- WSi₃C₄ (space group P3m1), under biaxial strain of +0.75% in the (0001) plane: r2SCAN N(E) within ~0.4 eV of E_F 0.177 states/eV per atom, energy relative to the unstrained structure 2.002 meV atom⁻¹, average in-plane stress (tensile positive) 3.934 GPa
- Nb₄VSe₈ (space group P6₃/mmc), under 4 GPa: r2SCAN+D3(BJ) N(E) within ~0.4 eV of E_F 0.334 states/eV per atom, spin polarization near the Fermi level 15.55 %, maximum spin magnetic moment on a single atom 1.792 μ_B
- Ta₅MoC₆ (space group C2/m), shear strain of +1.8% between the [010] and [001] directions: LAK N(E) within ~0.4 eV of E_F 0.319 states/eV per atom
- Ir₂Ni₆GeSi₇ (space group Pm): r2SCAN N(E) within ~0.4 eV of E_F 0.253 states/eV per atom
- AgFeGa₄Se₈ (space group C2), shear strain of +2.25% between the [010] and [100] directions: PBE N(E) within ~0.4 eV of E_F 0.360 states/eV per atom, spin polarization near the Fermi level -4.86 %, maximum spin magnetic moment on a single atom 3.222 μ_B, energy relative to the unstrained structure 0.837 meV atom⁻¹, σ_shear 0.485 GPa
- Ti₂TaCo₆Al₃ (space group Pmm2): PBEsol N(E) within ~0.4 eV of E_F 0.742 states/eV per atom, spin polarization near the Fermi level -0.57 %, maximum spin magnetic moment on a single atom 0.263 μ_B
- MnPtAs (space group F-43m), (001)-layered antiferromagnetic order: PBE N(E) within ~0.4 eV of E_F 0.474 states/eV per atom, maximum spin magnetic moment on a single atom 3.768 μ_B
- Ta₂Nb₃MoC₆ (space group P3m1), under biaxial strain of -3% in the (11-20) plane: r2SCAN N(E) within ~0.4 eV of E_F 0.344 states/eV per atom
- WCoNi₂ (space group Pmmm): r2SCAN+rVV10 (remark: not the ground state) N(E) within ~0.4 eV of E_F 0.896 states/eV per atom, maximum spin magnetic moment on a single atom 1.656 μ_B
- Cu4SnSiO8 (space group P2/m): PBE N(E) within ~0.4 eV of E_F 0.542 states/eV per atom
- Ti₂TaVO₈ (space group Cmm2): PBE N(E) within ~0.4 eV of E_F 0.372 states/eV per atom, spin polarization near the Fermi level 80.83 %, maximum spin magnetic moment on a single atom 1.520 μ_B
- Co3Ni3Sn4S4 (space group Cm), +0.8% biaxial strain in the (001) plane: r2SCAN N(E) within ~0.4 eV of E_F 0.584 states/eV per atom
- Ge₂Si₄C (space group Cm): LDA N(E) within ~0.4 eV of E_F 0.071 states/eV per atom
- TaNbO₄ (space group Pmmm), -0.5% uniaxial strain parallel to [010]: rVV10 N(E) within ~0.4 eV of E_F 0.428 states/eV per atom
- Sn₂SSe₃ (space group P-6m2), in the unit cell of W₂SSe₃: LAK (remark: doubtful) N(E) within ~0.4 eV of E_F 0.551 states/eV per atom
- InAuO (space group Cmme): PBEsol N(E) within ~0.4 eV of E_F 0.151 states/eV per atom
- Cu₂NiSe₃ (space group P-6m2): PBE+rVV10L N(E) within ~0.4 eV of E_F 0.661 states/eV per atom, spin polarization near the Fermi level -15.84 %, maximum spin magnetic moment on a single atom 0.432 μ_B
- SnSi₂ (space group P3m1), in the unit cell of GeSi₂: PBEsol N(E) within ~0.4 eV of E_F 0.108 states/eV per atom
- SnSi3Ge4 (space group Cm): rev-vdW-DF2 N(E) within ~0.4 eV of E_F 0.080 states/eV per atom
- Nb4CN3 (space group P-6m2): PBE N(E) within ~0.4 eV of E_F 0.348 states/eV per atom
- W2O5 (space group Cmmm): r2SCAN N(E) within ~0.4 eV of E_F 0.266 states/eV per atom
- thiospinel CuTi2S4 (space group Fd-3m), -1% biaxial strain in the (001) plane: GFN1-xTB (tight binding) N(E) within ~0.4 eV of E_F 1.007 states/eV per atom, energy relative to the unstrained structure 1.045 meV atom⁻¹, average in-plane stress (tensile positive) -1.053 GPa
- W₃VS₈ (space group P-6m2): r2SCAN N(E) within ~0.4 eV of E_F 0.097 states/eV per atom, spin polarization near the Fermi level -38.81 %, maximum spin magnetic moment on a single atom 0.900 μ_B
- Li₂Zn₂GaSb (space group Pm), under biaxial strain of -3.6% in the (001) plane: PBE N(E) within ~0.4 eV of E_F 0.159 states/eV per atom, energy relative to the unstrained structure 20.50 meV atom⁻¹, average in-plane stress (tensile positive) -5.252 GPa
- TaNb₃S₈ (space group R3m): GFN1-xTB (tight binding) N(E) within ~0.4 eV of E_F 0.868 states/eV per atom, elastic constant C11 121.0 GPa, elastic constant C12 42.43 GPa, elastic constant C13 18.00 GPa, elastic constant C33 153.1 GPa, elastic constant C44 -15.39 GPa
- HfZrNb2O8 (space group Pm), -0.75% uniaxial strain along [001]: PBE (remark: doubtful) N(E) within ~0.4 eV of E_F 0.429 states/eV per atom
- Sn₂SiGe₃ (space group Cm), +1.5% uniaxial strain parallel to [010]: PBEsol N(E) within ~0.4 eV of E_F 0.122 states/eV per atom, energy relative to the unstrained structure 1.589 meV atom⁻¹, uniaxial normal stress (compression negative) 1.342 GPa
- MnFe2Ni9 (space group P-3m1), -0.75% biaxial strain in the (0001) plane: r2SCAN N(E) within ~0.4 eV of E_F 0.540 states/eV per atom, spin polarization near the Fermi level -45.72 %, maximum spin magnetic moment on a single atom 3.574 μ_B
- Pb₂Ge₅Si₅ (space group P3m1): revTPSS N(E) within ~0.4 eV of E_F 0.108 states/eV per atom
- SnMoS4 (space group Imma), at 0.5 GPa: PBEsol N(E) within ~0.4 eV of E_F 0.487 states/eV per atom
- MnB₄ (space group Pnnm), FM ordering: PBEsol N(E) within ~0.4 eV of E_F 0.224 states/eV per atom, spin polarization near the Fermi level 0.68 %, maximum spin magnetic moment on a single atom 0.542 μ_B
- TiV₃Co₄Si₄ (space group Pm), under uniaxial strain of +1.6% in the [100] direction, other dimensions fixed: revTPSS N(E) within ~0.4 eV of E_F 0.715 states/eV per atom